Compound  Space group  Theory  Result
Th3WN6  Cmc2_1  r²SCAN  conduction-band density-of-states effective mass 3.4 mₑ; CB effective density of states at 300 K 1.6e+20 cm^-3; energy difference between the first and second conduction bands 0.21 eV; mh 2.0 mₑ; DOS effective mass m*_DOS (holes) 3.8 mₑ; VB effective density of states at 300 K 1.9e+20 cm^-3
Sr2ZnZrS5  Cmc2_1  r²SCAN  shortest Zn–S bond length 2.25 angstrom; shortest Zr–S bond length 2.49 angstrom; shortest Sr–S bond length 2.93 angstrom
LaHf2Co9  R-3m  r²SCAN  La magnetic moment -0.22 μB; Hf magnetic moment -0.35 μB
Li4NiSeO6  C2  r2SCAN+U shifted to the HSE06 gap  index of refraction at 589 nm for light polarized perpendicular to the ab-plane 1.85; real part of the refractive index for E ∥ a at 589 nm 1.89; refractive index nb at 589 nm 1.90
plutonium diboride (PuB2)  P6/mmm  r²SCAN  plasma energy ħω_p 3.82 eV; root-mean-square Fermi velocity 2.90 ×10⁵ m/s; ρ·λ 10.9 ×10⁻¹⁶ Ω m²; minimum unscreened plasma frequency 3.35 eV; largest intraband plasma frequency 4.03 eV; ρλ along the most favorable axis 9.86 ×10⁻¹⁶ Ω m²
Sr2EuRhO6  P21/c  r²SCAN  ΔEf -2.36 eV per atom
ScZr4  Imma  r²SCAN  reflectivity at 450 nm 57 %; reflectivity at 550 nm 55 %; reflectivity at 633 nm 55 %; reflectivity at 650 nm 55 %
Mg2Ni3P  R-3m  r²SCAN  C11 247 GPa; C12 81.9 GPa; C13 84.5 GPa; C33 305 GPa; C44 68.5 GPa; C14 6.2 GPa
ZrPd6Pt  P4/mmm  r²SCAN  calculated electronic band gap 0.00 eV
FeNbSe2  P21/c  r2SCAN+rVV10  C44 40.6 GPa; C55 36.3 GPa; C66 12.9 GPa; C15 -12.9 GPa; C25 -7.2 GPa; C35 -41.2 GPa
FePd6Cu5  Cmmm  r²SCAN  avg. Bader charge (Fe) 0.85 e; avg. Bader charge (Pd) -0.33 e; avg. Bader charge (Cu) 0.23 e
Ti2Cr3Co  R-3m  r²SCAN  shortest Cr–Cr bond length 2.39 angstrom; shortest Cr–Co bond length 2.44 angstrom; shortest Ti–Co bond length 2.81 angstrom